| crystal | space group | method | remark | mean electron effective mass [electron masses] |
|---|---|---|---|---|
| CaZnO2 | Pnma | HISS | - | 0.39 |
| Nb2W2O11 | R-3m | rVV10 | - | 0.70 |
| Ba₂ZnO₃ | C2/c, #15 | DFT (PBEsol) | - | 0.36 |
| Na₂Li₂V₄SeS₇ | Cm, #8 | DFT (PBEsol) | doubtful | 0.84 |
| NbV₂Ga₃F₁₈ | P1̄, #2 | WC | doubtful | 2.78 |
| Rb₂CuAuCl₂Br₄ | I4/mmm, #139 | DFT (r2SCAN) | - | 0.25 |
| MgCdZn₄O₆ | Cmmm, #65 | DFT (r2SCAN) | - | 0.21 |
| MgCd₂SSe₂ | P3m1, #156 | r2SCAN-L | - | 0.23 |
| MgCd₃ZnTe₅ | R3m, #160 | DFT (r2SCAN) | - | 0.12 |
| Al₃Ga₃N₅P | P1, #1 | DFT (r2SCAN) | - | 0.23 |
| Rb₂CaBr₄ | C2/m, #12 | r2SCAN+rVV10+SOC | - | 0.38 |
| La₂NSeF | C2/m, #12 | DFT (PBEsol) | - | 0.85 |